Relaxed structures from a DFT study of interstitial He at the 30° Shockley partial in Si (Fd-3m)

They can include metastable forms and reference structures, such as a clean host or a free molecule. Learned potentials proposed many of the starting structures, and made any amorphous part.

The defect in the dipole's cell (HeSi576), relaxed in r2SCAN:
577
Lattice="20.5541 -18.8822 0.9265 19.5229 18.8822 -0.7957 0 0 15.3992" pbc="T T T"
Si 11.993 9.028 -0.317
Si 27.567 9.824 -0.265
Si 16.5 5.888 -0.151
Si 25.383 6.671 -0.176
Si 25.362 9.019 -0.185
Si 14.233 9.81 -0.202
Si 14.261 12.177 -0.179
Si 16.55 3.532 -0.086
Si 23.226 3.531 -0.073
Si 23.172 5.883 -0.126
Si 18.725 6.667 -0.124
Si 18.707 9.024 -0.138
Si 20.931 9.806 -0.134
Si 20.94 12.162 -0.105
Si 23.159 12.948 -0.132
Si 16.503 12.952 -0.114
Si 23.194 15.304 -0.066
Si 21.018 2.741 -0.047
Si 16.563 15.312 -0.039
Si 18.804 16.106 -0.016
Si 12.379 -0.412 0.14
Si 18.913 -0.398 0.081
Si 14.551 0.389 0.067
Si 21.118 0.387 0.06
Si 12.422 -2.78 0.265
Si 25.741 -2.734 0.28
Si 28.088 -6.662 0.404
Si 10.288 -6.036 0.435
Si 10.284 -3.728 0.436
Si 30.334 -3.44 0.448
Si 30.324 -5.834 0.503
Si 8.048 -6.727 0.555
Si 5.878 -2.774 0.671
Si 32.604 -2.715 0.832
Si 5.952 -0.393 0.849
Si 3.788 0.409 0.941
Si 39.553 -0.408 1.068
Si 37.363 0.397 1.121
Si 4.064 2.763 1.163
Si 6.333 3.529 1.243
Si 32.823 -0.374 1.283
Si 6.377 5.894 1.319
Si 33.116 3.609 1.434
Si 33.134 5.947 1.479
Si 8.627 6.646 1.519
Si 28.701 6.718 1.608
Si 28.688 9.055 1.631
Si 10.876 9.841 1.579
Si 9.186 -0.626 1.716
Si 10.95 2.692 1.681
Si 30.907 2.875 1.651
Si 13.136 5.879 1.681
Si 26.505 5.898 1.737
Si 15.357 9.03 1.737
Si 24.254 9.799 1.75
Si 13.174 3.515 1.762
Si 26.548 3.545 1.788
Si 19.842 5.881 1.81
Si 15.367 6.668 1.758
Si 22.059 6.665 1.8
Si 22.038 9.017 1.787
Si 17.59 9.809 1.784
Si 24.255 12.147 1.775
Si 17.608 12.168 1.813
Si 19.838 12.953 1.83
Si 28.83 -0.376 1.943
Si 24.475 0.397 1.941
Si 17.679 2.744 1.862
Si 24.348 2.749 1.853
Si 19.896 3.527 1.867
Si 19.889 15.31 1.902
Si 22.114 16.106 1.884
Si 15.595 -0.4 2.041
Si 22.271 -0.399 1.977
Si 11.246 0.366 2.037
Si 17.8 0.392 2.003
Si 17.965 -16.116 2.096
Si 20.191 -15.319 2.079
Si 20.173 -3.535 2.114
Si 15.723 -2.754 2.127
Si 22.389 -2.752 2.12
Si 20.24 -12.962 2.15
Si 15.823 -12.157 2.204
Si 22.47 -12.178 2.167
Si 15.822 -9.809 2.229
Si 22.487 -9.819 2.196
Si 18.038 -9.026 2.192
Si 24.719 -9.04 2.244
Si 18.015 -6.673 2.179
Si 24.708 -6.678 2.222
Si 13.57 -5.907 2.242
Si 20.231 -5.89 2.169
Si 13.526 -3.554 2.191
Si 26.903 -3.526 2.226
Si 11.388 -9.066 2.348
Si 26.94 -5.89 2.301
Si 9.17 -2.885 2.327
Si 29.127 -2.703 2.301
Si 30.891 0.615 2.262
Si 29.202 -9.853 2.403
Si 11.375 -6.728 2.371
Si 31.451 -6.657 2.462
Si 6.943 -5.957 2.5
Si 6.961 -3.619 2.546
Si 33.7 -5.904 2.662
Si 33.748 -3.54 2.739
Si 7.256 0.364 2.697
Si 36.015 -2.773 2.818
Si 2.717 -0.407 2.86
Si 0.527 0.399 2.913
Si 36.291 -0.418 3.039
Si 34.126 0.383 3.131
Si 7.478 2.705 3.151
Si 34.2 2.765 3.309
Si 32.028 6.717 3.424
Si 9.748 3.431 3.536
Si 29.792 3.717 3.543
Si 9.754 5.823 3.477
Si 29.788 6.026 3.544
Si 11.993 9.031 3.533
Si 11.988 6.649 3.578
Si 27.582 9.809 3.584
Si 14.317 2.735 3.728
Si 27.653 2.771 3.713
Si 16.494 5.884 3.7
Si 23.182 5.885 3.722
Si 18.721 6.665 3.727
Si 25.393 6.675 3.67
Si 18.706 9.023 3.711
Si 25.368 9.024 3.664
Si 14.231 9.814 3.65
Si 20.931 9.807 3.715
Si 14.253 12.184 3.675
Si 20.946 12.164 3.743
Si 23.169 12.95 3.716
Si 16.496 12.954 3.741
Si 27.696 0.403 3.838
Si 21.025 2.743 3.801
Si 16.543 3.526 3.767
Si 23.232 3.532 3.775
Si 16.55 15.314 3.818
Si 23.217 15.308 3.779
Si 18.79 16.106 3.84
Si 18.954 -0.395 3.919
Si 25.523 -0.396 3.912
Si 14.438 0.385 3.948
Si 21.158 0.39 3.898
Si 21.276 -16.116 3.996
Si 16.884 -15.314 4.045
Si 23.518 -15.322 4.021
Si 19.051 -2.749 4.027
Si 12.226 -0.43 4.047
Si 16.918 -12.958 4.111
Si 23.576 -12.962 4.095
Si 19.137 -12.172 4.085
Si 19.145 -9.815 4.114
Si 21.369 -9.033 4.118
Si 21.349 -6.676 4.103
Si 16.902 -5.892 4.105
Si 23.574 -5.897 4.131
Si 16.845 -3.54 4.052
Si 23.522 -3.541 4.065
Si 12.415 -2.776 4.122
Si 25.743 -2.744 4.108
Si 25.818 -12.188 4.161
Si 12.509 -9.834 4.244
Si 25.844 -9.82 4.183
Si 14.713 -9.029 4.164
Si 14.692 -6.68 4.155
Si 28.084 -9.04 4.299
Si 28.093 -6.66 4.251
Si 10.245 -5.916 4.292
Si 30.331 -5.84 4.349
Si 10.225 -3.555 4.299
Si 30.345 -3.451 4.286
Si 8.046 -6.727 4.407
Si 5.919 -2.793 4.513
Si 6.132 -0.431 4.636
Si 32.63 -2.733 4.659
Si 3.925 0.391 4.745
Si 30.936 0.612 4.717
Si 32.986 -0.403 5.028
Si 39.493 -0.408 4.957
Si 37.301 0.396 5.023
Si 4.084 2.755 5.002
Si 6.346 3.519 5.077
Si 6.386 5.887 5.16
Si 33.134 3.613 5.254
Si 33.141 5.95 5.324
Si 30.933 2.865 5.373
Si 8.632 6.644 5.363
Si 10.875 9.843 5.43
Si 10.922 2.678 5.544
Si 13.127 5.868 5.533
Si 28.697 6.722 5.507
Si 28.688 9.058 5.505
Si 13.158 3.5 5.616
Si 26.541 3.549 5.637
Si 26.5 5.901 5.593
Si 15.361 6.661 5.609
Si 22.061 6.664 5.646
Si 15.355 9.024 5.585
Si 22.037 9.016 5.636
Si 17.589 9.804 5.632
Si 24.253 9.797 5.6
Si 24.25 12.145 5.629
Si 28.986 -0.356 5.69
Si 17.683 2.745 5.709
Si 24.343 2.749 5.708
Si 19.899 3.528 5.714
Si 19.845 5.882 5.658
Si 17.612 12.164 5.659
Si 19.842 12.951 5.675
Si 19.897 15.309 5.743
Si 22.124 16.106 5.723
Si 15.631 -0.401 5.846
Si 17.827 0.393 5.824
Si 24.44 0.396 5.83
Si 20.183 -15.318 5.935
Si 22.245 -0.4 5.855
Si 17.955 -16.116 5.955
Si 20.236 -12.961 6.003
Si 15.827 -12.155 6.049
Si 22.466 -12.174 6.02
Si 22.487 -9.814 6.047
Si 18.038 -9.025 6.043
Si 18.012 -6.673 6.033
Si 20.228 -5.891 6.021
Si 13.533 -3.557 6.041
Si 20.17 -3.536 5.963
Si 15.729 -2.755 5.97
Si 22.384 -2.753 5.968
Si 11.089 0.347 5.987
Si 15.823 -9.806 6.079
Si 24.721 -9.034 6.095
Si 24.714 -6.67 6.07
Si 13.576 -5.909 6.085
Si 26.949 -5.878 6.144
Si 26.917 -3.51 6.06
Si 29.154 -2.688 6.131
Si 29.203 -9.855 6.25
Si 11.388 -9.068 6.173
Si 11.379 -6.732 6.172
Si 31.445 -6.655 6.319
Si 9.144 -2.875 6.306
Si 6.936 -5.96 6.354
Si 6.944 -3.623 6.425
Si 33.692 -5.897 6.52
Si 33.734 -3.529 6.603
Si 35.997 -2.765 6.677
Si 2.779 -0.406 6.656
Si 0.586 0.398 6.721
Si 7.091 0.393 6.651
Si 36.154 -0.401 6.934
Si 9.141 -0.622 6.961
Si 33.947 0.421 7.043
Si 7.448 2.723 7.021
Si 34.16 2.783 7.165
Si 9.747 5.826 7.329
Si 32.031 6.717 7.272
Si 9.733 3.439 7.392
Si 29.852 3.546 7.379
Si 29.832 5.906 7.386
Si 11.984 6.649 7.428
Si 11.993 9.029 7.381
Si 27.567 9.824 7.435
Si 16.499 5.888 7.548
Si 25.383 6.67 7.524
Si 25.363 9.019 7.515
Si 14.233 9.81 7.497
Si 14.261 12.178 7.519
Si 27.848 0.424 7.628
Si 14.331 2.736 7.574
Si 27.66 2.769 7.554
Si 16.55 3.532 7.614
Si 23.226 3.531 7.627
Si 23.172 5.883 7.574
Si 18.725 6.667 7.576
Si 18.707 9.024 7.562
Si 20.931 9.806 7.566
Si 20.94 12.163 7.595
Si 23.159 12.948 7.568
Si 16.503 12.953 7.584
Si 23.194 15.304 7.634
Si 25.633 -0.387 7.726
Si 21.018 2.741 7.652
Si 16.563 15.312 7.657
Si 18.804 16.106 7.682
Si 21.29 -16.116 7.839
Si 12.379 -0.412 7.84
Si 18.913 -0.398 7.781
Si 14.551 0.389 7.767
Si 21.117 0.387 7.76
Si 16.862 -15.317 7.899
Si 23.53 -15.324 7.861
Si 23.581 -12.965 7.939
Si 19.132 -12.174 7.936
Si 16.839 -3.537 7.904
Si 23.522 -3.535 7.908
Si 19.046 -2.751 7.878
Si 25.742 -2.736 7.933
Si 16.909 -12.96 7.963
Si 25.824 -12.194 8.005
Si 19.146 -9.817 7.964
Si 25.845 -9.825 8.029
Si 14.708 -9.033 8.015
Si 21.369 -9.032 7.968
Si 14.682 -6.684 8.008
Si 21.353 -6.675 7.951
Si 16.893 -5.891 7.957
Si 23.578 -5.893 7.977
Si 12.422 -2.78 7.965
Si 12.494 -9.819 8.094
Si 28.085 -9.043 8.146
Si 28.087 -6.663 8.096
Si 10.288 -6.036 8.135
Si 10.284 -3.728 8.136
Si 30.335 -3.439 8.135
Si 30.322 -5.833 8.204
Si 8.048 -6.727 8.255
Si 5.878 -2.775 8.37
Si 32.604 -2.714 8.528
Si 5.952 -0.393 8.548
Si 3.788 0.408 8.64
Si 39.553 -0.408 8.767
Si 37.362 0.397 8.819
Si 4.064 2.763 8.862
Si 6.332 3.528 8.943
Si 32.823 -0.373 8.982
Si 6.377 5.893 9.018
Si 33.117 3.611 9.132
Si 33.135 5.949 9.179
Si 8.627 6.643 9.215
Si 28.701 6.718 9.308
Si 28.689 9.055 9.33
Si 10.876 9.84 9.278
Si 9.186 -0.626 9.416
Si 10.95 2.693 9.379
Si 30.909 2.879 9.351
Si 13.136 5.879 9.38
Si 26.506 5.896 9.437
Si 15.357 9.03 9.436
Si 24.254 9.798 9.45
Si 13.173 3.516 9.461
Si 26.549 3.543 9.487
Si 19.842 5.881 9.51
Si 15.367 6.668 9.458
Si 22.06 6.664 9.5
Si 22.038 9.016 9.487
Si 17.59 9.809 9.483
Si 24.254 12.147 9.475
Si 17.608 12.169 9.512
Si 19.837 12.953 9.529
Si 28.833 -0.365 9.636
Si 24.478 0.394 9.637
Si 17.679 2.744 9.562
Si 24.35 2.746 9.551
Si 19.897 3.526 9.567
Si 19.888 15.31 9.601
Si 22.114 16.106 9.583
Si 15.596 -0.4 9.741
Si 22.273 -0.399 9.675
Si 11.246 0.366 9.736
Si 17.801 0.391 9.703
Si 17.965 -16.116 9.795
Si 20.19 -15.32 9.778
Si 20.239 -12.963 9.85
Si 20.177 -3.535 9.811
Si 15.725 -2.754 9.827
Si 22.393 -2.752 9.816
Si 15.823 -12.156 9.904
Si 22.469 -12.18 9.867
Si 15.823 -9.808 9.929
Si 22.485 -9.821 9.896
Si 18.039 -9.026 9.892
Si 24.717 -9.043 9.942
Si 18.016 -6.673 9.879
Si 24.704 -6.681 9.917
Si 13.571 -5.906 9.942
Si 20.233 -5.89 9.869
Si 13.527 -3.553 9.892
Si 26.885 -3.511 9.881
Si 11.388 -9.065 10.048
Si 26.934 -5.899 9.988
Si 9.17 -2.885 10.027
Si 29.132 -2.686 9.98
Si 30.894 0.62 9.962
Si 29.203 -9.858 10.098
Si 11.376 -6.728 10.07
Si 31.454 -6.659 10.162
Si 6.943 -5.957 10.199
Si 6.961 -3.619 10.246
Si 33.703 -5.904 10.36
Si 33.752 -3.539 10.434
Si 7.256 0.364 10.397
Si 36.018 -2.773 10.515
Si 2.717 -0.407 10.559
Si 0.526 0.398 10.612
Si 36.292 -0.418 10.738
Si 34.128 0.386 10.829
Si 7.477 2.705 10.851
Si 34.201 2.767 11.007
Si 32.029 6.717 11.124
Si 9.748 3.431 11.236
Si 29.792 3.718 11.243
Si 9.753 5.823 11.177
Si 29.788 6.027 11.244
Si 11.993 9.03 11.232
Si 11.988 6.648 11.277
Si 14.231 9.814 11.35
Si 27.582 9.809 11.284
Si 14.317 2.736 11.427
Si 27.654 2.769 11.414
Si 16.494 5.884 11.399
Si 23.183 5.882 11.422
Si 18.721 6.665 11.427
Si 25.394 6.674 11.37
Si 18.706 9.023 11.41
Si 25.369 9.023 11.364
Si 20.93 9.807 11.415
Si 14.254 12.184 11.375
Si 20.946 12.164 11.442
Si 23.168 12.95 11.416
Si 16.496 12.954 11.44
Si 27.698 0.401 11.539
Si 21.027 2.742 11.5
Si 16.543 3.526 11.466
Si 23.235 3.529 11.475
Si 16.549 15.314 11.518
Si 23.216 15.308 11.479
Si 18.789 16.106 11.54
Si 18.956 -0.396 11.618
Si 25.523 -0.396 11.611
Si 14.438 0.386 11.648
Si 21.16 0.389 11.598
Si 21.275 -16.117 11.696
Si 16.885 -15.313 11.744
Si 23.517 -15.324 11.721
Si 19.056 -2.749 11.726
Si 12.226 -0.43 11.746
Si 16.918 -12.957 11.81
Si 23.573 -12.966 11.795
Si 19.138 -12.172 11.784
Si 19.146 -9.815 11.813
Si 21.369 -9.033 11.817
Si 21.352 -6.676 11.803
Si 16.903 -5.892 11.804
Si 23.578 -5.897 11.83
Si 16.848 -3.539 11.752
Si 23.524 -3.539 11.763
Si 12.415 -2.776 11.822
Si 25.742 -2.741 11.805
Si 25.815 -12.194 11.86
Si 12.509 -9.834 11.944
Si 25.837 -9.828 11.882
Si 14.714 -9.029 11.864
Si 14.693 -6.68 11.855
He 28.083 -4.284 11.863
Si 28.083 -9.072 12.002
Si 28.091 -6.708 11.952
Si 10.245 -5.916 11.992
Si 10.225 -3.555 11.999
Si 30.383 -3.434 11.993
Si 8.046 -6.727 12.106
Si 30.34 -5.848 12.052
Si 5.919 -2.793 12.213
Si 6.132 -0.431 12.336
Si 32.653 -2.726 12.363
Si 3.924 0.39 12.444
Si 30.938 0.614 12.417
Si 32.992 -0.396 12.729
Si 39.493 -0.408 12.657
Si 37.301 0.396 12.723
Si 4.083 2.754 12.702
Si 6.346 3.518 12.777
Si 6.385 5.885 12.86
Si 33.135 3.614 12.954
Si 33.141 5.951 13.024
Si 30.934 2.866 13.072
Si 8.633 6.639 13.066
Si 10.876 9.839 13.131
Si 10.922 2.679 13.245
Si 13.126 5.868 13.233
Si 28.697 6.722 13.207
Si 28.688 9.058 13.205
Si 13.158 3.501 13.315
Si 26.542 3.547 13.338
Si 26.5 5.899 13.294
Si 15.361 6.661 13.308
Si 22.062 6.663 13.345
Si 15.355 9.024 13.284
Si 22.037 9.016 13.335
Si 17.589 9.805 13.332
Si 24.253 9.796 13.299
Si 24.25 12.144 13.329
Si 28.99 -0.354 13.395
Si 17.684 2.745 13.408
Si 24.344 2.747 13.41
Si 19.9 3.527 13.414
Si 19.845 5.882 13.357
Si 17.612 12.164 13.359
Si 19.842 12.951 13.375
Si 19.896 15.309 13.443
Si 22.124 16.106 13.423
Si 15.631 -0.401 13.545
Si 17.827 0.393 13.523
Si 24.443 0.393 13.532
Si 20.183 -15.319 13.635
Si 22.247 -0.401 13.555
Si 17.955 -16.116 13.655
Si 20.235 -12.961 13.703
Si 15.828 -12.154 13.749
Si 22.465 -12.175 13.72
Si 22.486 -9.815 13.747
Si 18.039 -9.025 13.743
Si 18.014 -6.672 13.732
Si 20.231 -5.891 13.721
Si 13.533 -3.557 13.74
Si 20.174 -3.536 13.665
Si 15.73 -2.755 13.668
Si 22.389 -2.753 13.67
Si 11.089 0.347 13.686
Si 15.824 -9.806 13.779
Si 24.719 -9.036 13.796
Si 24.714 -6.672 13.772
Si 13.576 -5.909 13.784
Si 26.897 -3.495 13.808
Si 29.163 -2.682 13.846
Si 11.388 -9.068 13.873
Si 11.379 -6.732 13.871
Si 26.947 -5.884 13.853
Si 29.205 -9.863 13.956
Si 31.45 -6.66 14.019
Si 9.143 -2.875 14.005
Si 6.936 -5.96 14.054
Si 6.943 -3.623 14.124
Si 33.695 -5.899 14.222
Si 33.739 -3.53 14.309
Si 36 -2.765 14.38
Si 2.779 -0.406 14.356
Si 0.586 0.398 14.422
Si 7.091 0.393 14.351
Si 36.155 -0.4 14.635
Si 9.141 -0.622 14.66
Si 33.949 0.423 14.744
Si 7.448 2.722 14.721
Si 34.16 2.785 14.866
Si 9.747 5.825 15.033
Si 32.031 6.716 14.971
Si 9.733 3.438 15.093
Si 29.851 3.545 15.079
Si 29.832 5.906 15.086
Si 11.985 6.648 15.129
Si 27.849 0.422 15.333
Si 14.331 2.736 15.274
Si 27.66 2.767 15.256
Si 25.633 -0.387 15.435
Si 21.29 -16.116 15.539
Si 16.863 -15.317 15.599
Si 23.53 -15.324 15.561
Si 23.581 -12.965 15.639
Si 19.132 -12.174 15.636
Si 16.839 -3.537 15.603
Si 23.522 -3.535 15.616
Si 19.046 -2.751 15.578
Si 16.91 -12.959 15.663
Si 25.824 -12.195 15.705
Si 19.146 -9.816 15.664
Si 25.845 -9.825 15.73
Si 14.708 -9.033 15.714
Si 21.37 -9.032 15.668
Si 14.682 -6.684 15.707
Si 21.354 -6.674 15.652
Si 16.893 -5.891 15.656
Si 23.58 -5.893 15.68
Si 12.494 -9.82 15.794
Si 28.084 -9.043 15.849
